At the DFT-r2SCAN level, Fe3Co [Cmmm] shows a volume per atom of 11.5 Å³/atom.

According to r2SCAN+rVV10, Cs3CaGe2Br9 [P-3m1] has a volume per atom of 34.4 Å³/atom.